DFT results

Within LDA, TiNbCr4 [F-43m] is found to have a volume of 12.9 Å³/atom.

Within r²SCAN, calcium zirconate [R-3] is found to have a mean electron mass of 1.95 m_e.